Within RPBE//rev-vdW-DF2, SiH<sub>3</sub>SiH(ads) → SiH<sub>3</sub>(ads) + SiH(ads) on mixed-terminated (Co/Si) CoSi<sub>2</sub>(110) (remark: the barrier may be far too high, as the path may not begin at the reactant's lowest pose) is found to have an activation barrier relative to the adsorbed reactant of 0.90 eV.

the reaction Al(N(CH3)2)3* → Al(N(CH3)2)2* + N(CH3)2* on Al/Sc-terminated Al3Sc(111) precovered with 2.0 (MeCp) per nm² (2.03 nm² cell) was studied in r2SCAN+rVV10//rev-vdW-DF2 (remark: the same calculation in rev-vdW-DF2 missed its lab check on clean surfaces' barriers; the surface itself rearranges), where its activation barrier relative to the adsorbed reactant equals 0.54 eV, its apparent activation barrier, referenced to the gas-phase reactant equals -1.07 eV and its ΔE<sub>TS</sub> relative to the clean surface (gas-phase reference for both) equals 0.55 eV.

Within optB88-vdW//rev-vdW-DF2, the surface reaction CH<sub>3</sub>CH<sub>2</sub>I_ads → C<sub>2</sub>H<sub>5</sub>_ads + I_ads on Mo(110) with 10.7 × 10¹⁴ cm⁻² of preadsorbed F (1.12 nm² cell) (remark: the same calculation in rev-vdW-DF2 missed its lab check on clean surfaces' barriers; the layer has a lower arrangement that the search missed; the layer rearranges into a higher form than its reference, and a lower one may exist; further bonds break past the saddle) is found to have an activation barrier relative to the adsorbed reactant of 0.25 eV and a ΔE<sub>TS</sub> relative to the clean surface (gas-phase reference for both) of 0.33 eV.

Within r2SCAN+rVV10//rev-vdW-DF2, N(CH<sub>3</sub>)<sub>2</sub>* dissociation to CH<sub>3</sub>NCH<sub>2</sub>* + H* over Si-precovered, Si-terminated NbSi<sub>2</sub>(10-12) (13.7 adatoms/nm²) (1.53 nm² cell) (remark: the same calculation in rev-vdW-DF2 missed its lab check on clean surfaces' barriers; the surface itself rearranges; the layer rearranges into a higher form than its reference, and a lower one may exist; the layer has a lower arrangement that the search missed) is found to have an activation barrier relative to the adsorbed reactant of 1.27 eV.

MoI<sub>4</sub>* → MoI<sub>3</sub>* + I* on Si-terminated tetragonal MoSi<sub>2</sub>(112) with 16.9 preadsorbed Si atoms/nm² (1.24 nm² cell) was studied in RPBE//rev-vdW-DF2 (remark: the surface itself rearranges; the layer rearranges into a lower form than its reference; the layer has a lower arrangement that the search missed; counts from the reactant's rearranged layer), where its activation barrier relative to the adsorbed reactant equals 0.26 eV.

Within optB88-vdW//rev-vdW-DF2, the dissociation of adsorbed SiH<sub>2</sub>Br<sub>2</sub> into adsorbed SiHBr<sub>2</sub> and H on W(110) (remark: the same calculation in rev-vdW-DF2 missed its lab check; it probably has a faster way to split; the saddle is mainly another motion than the bond's breaking; further bonds break past the saddle) is found to have an activation barrier relative to the adsorbed reactant of 0.14 eV and an apparent activation barrier, referenced to the gas-phase reactant of -2.55 eV.

the reaction Ru(EtCp)(dmpd)* → Ru(dmpd)* + (EtCp)* on Ru(0001) precovered with 7.5 CO per nm² (1.59 nm² cell, dmpd: 2,4-dimethylpentadienyl) was studied in rev-vdW-DF2 (remark: this method missed its lab check on clean surfaces' barriers; a lower path may have been missed; the saddle is mainly another motion than the bond's breaking), where its activation barrier relative to the adsorbed reactant equals 0.90 eV.

Within RPBE//rev-vdW-DF2, IrCl3(ads) → IrCl2(ads) + Cl(ads) on Ir(111) at a Si precoverage of 7.8 nm⁻² (surface cell area 1.03 nm²) (remark: the surface itself rearranges; a pose with a barely broken bond is lower; an adsorbed state may be short-lived; it may split as it lands) is found to have an activation barrier relative to the adsorbed reactant of 0.05 eV.

Within optB88-vdW//rev-vdW-DF2, the reaction MoHCp2* → MoH(Cp)* + (Cp)* on Si-terminated Mo5Si3(110) (remark: the same calculation in rev-vdW-DF2 missed its lab check; the barrier may be far too high, as the path may not begin at the reactant's lowest pose) is found to have an activation barrier relative to the adsorbed reactant of 0.44 eV.

Within RPBE//rev-vdW-DF2, the reaction Rh(EtCp)(cod)* → Rh(cyclo[CH2CH2CHCHCH2CHCHCH])(EtCp)* + H* on Rh(211) precovered with 7.9 NH per nm² (1.78 nm² cell, cod: 1,5-cyclooctadiene) (remark: the reactant is unbound in this method, so this means little) is found to have an activation barrier relative to the adsorbed reactant of 1.45 eV.

Within r2SCAN+rVV10//rev-vdW-DF2, the reaction SiH3N(CH3)2* → N(CH3)2* + SiH3* on Si-terminated IrSi(011) (axes b < a < c) precovered with 7.6 Si per nm² (1.57 nm² cell) (remark: the same calculation in rev-vdW-DF2 missed its lab check on clean surfaces' barriers) is found to have an activation barrier relative to the adsorbed reactant of 0.42 eV and an apparent activation barrier, referenced to the gas-phase reactant of -0.67 eV.

Within optB88-vdW//rev-vdW-DF2, Hf(HCl)NCl<sub>3</sub>(ads) → HfNCl<sub>3</sub>(ads) + HCl(ads) on mixed-terminated (Hf/N) HfN(100) (remark: the same calculation in rev-vdW-DF2 missed its lab check; freeing the products takes more than this barrier; only an estimate, as no saddle converged; a reactant or product has no intact minimum) is found to have an activation barrier relative to the adsorbed reactant of 0.30 eV.